DFT results

monoclinic ordered AlAs0.75Sb0.25 (space group Cm, monoclinic), +1.5% biaxial strain in the (010) plane / LDA (remark: doubtful) / average electron effective mass 0.34 m0
orthorhombic CuSe2NbO7 (space group Cmcm, orthorhombic) / LDA (remark: doubtful) / average electron effective mass 1.12 m0
monoclinic Sn2ZrHfO8 (space group Pm, monoclinic) / PBE / average electron effective mass 0.61 m0
orthorhombic Ti2SrCaO6 (space group Amm2, orthorhombic), -2% biaxial strain in the (001) plane / PBEsol / average electron effective mass 0.61 m0
CsCdF2I (space group Pmmm), +1% biaxial strain in the (001) plane / PBEsol / average electron effective mass 0.35 m0
Cu3TaAs2I2 (space group Cmm2) / PBE / average electron effective mass 1.42 m0
MgZnO2 (space group P3m1), -1.5% uniaxial strain along [0001] / PBEsol / average electron effective mass 0.26 m0
monoclinic ScAuCl4 (space group C2/m, monoclinic) / LDA (remark: doubtful) / average electron effective mass 1.13 m0
cubic MgCaGe (space group F-43m, cubic) / LDA / average electron effective mass 0.34 m0
cubic perovskite potassium lead tribromide (space group Pm-3m, cubic) / PBEsol / average electron effective mass 0.19 m0
cubic NaRb2SbCl6 (space group Fm-3m, cubic), on the lattice of Rb2CuSbCl6 / optB88-vdW / average electron effective mass 0.55 m0
tetragonal SnMg2SiN4 (space group I-4, tetragonal) / PBEsol / average electron effective mass 0.26 m0
SnGe3O8 (space group Cmmm) / PBE+D3 / average electron effective mass 0.21 m0
trigonal Ga3AlCu4O8 (space group P-3m1, trigonal) / PBEsol+U / average electron effective mass 0.49 m0
CdSc2O4 (space group Fd-3m) / TPSS / average electron effective mass 0.36 m0
trigonal PbSnCaCl6 (space group P312, trigonal), +2.4% biaxial strain in the (0001) plane / PBE / average electron effective mass 0.69 m0